Calculated properties

According to PET-OMat-S (machine-learned potential), cubic La$_3$YN$_4$ (Pm$\bar{3}$m) (remark: doubtful: the cell and its end members may not have kept one structure) has an energy of mixing from LaN and YN in the Fm-3m structure of 56.23 meV/atom.
At the DFT-PBEsol level, Hf2Mo2CN (Cmmm) shows a lattice constant a of 6.963 Å, a lattice constant b of 7.617 Å, a lattice constant c of 3.111 Å, a density of 11.57 g/cm³, a mean distance to the nearest neighbour of 2.126 Å and a shortest distance between two atoms of 2.082 Å.
At the DFT-PBE level, Sb at the Ge position (SbGe) (next to 1 Ge and 3 Sn) in trigonal SnSi$_2$Ge$_3$ (P3m1) (1 in 12) shows a lattice constant a of 4.127 Å, a lattice constant c of 10.21 Å, a mean distance from the doped site to its 4 nearest neighbours of 2.755 Å and a change in volume per atom of 2.172 %.
According to DFT-PBEsol, a (111)-oriented cubic FeCo$_3$ surface (Pm$\bar{3}$m) (4.0 Å film) has a surface energy of 2.53 J/m².
At the DFT-PBE level, the (100) surface of Hf5TiC6 (C2/m) (14.5 Å film) shows a work function of 3.10 eV.
At the DFT-PBEsol level, a neutral N vacancy (VN) (site 2 of 3) in trigonal Al$_5$GaN$_6$ (P31m) (36-atom cell) shows a mean outward shift of the defect site's first shell of neighbours of -0.027 Å and a largest shift of a host atom of 0.047 Å.
According to DFT-PBEsol, L12 LaPb3 (Pm-3m) has an energy of formation of -0.50 eV per atom. Experiment gives LaPb3 (Pm-3m) a formation enthalpy of -206 kJ/mol (AuCu3 type, 298 K, calorimetry).
According to WC, tetragonal Pd$_6$ZnPb (P4/mmm) has a density of states within about 0.4 eV of the Fermi level of 0.821 states/eV per atom.